Q: What does DFT-PBEsol give for a (1 0 0) slab of tetragonal Ga$_2$InAsSb$_2$ (space group I$\bar{4}$m2) (11.0 Å thick)?
A: The mean nearest-neighbour distance is 2.809 Å, the film thickness (nucleus to nucleus) is 9.409 Å and the shortest nearest-neighbor distance is 2.676 Å.